Computed values

When ZrNb2CN2 (#71) is calculated with MACE-MPA-0 (machine-learned potential), the V/N is 11.5 A^3/atom. We ran PBEsol on InSc2N3 (#164) and found that its V/N is 11.6 A^3/atom.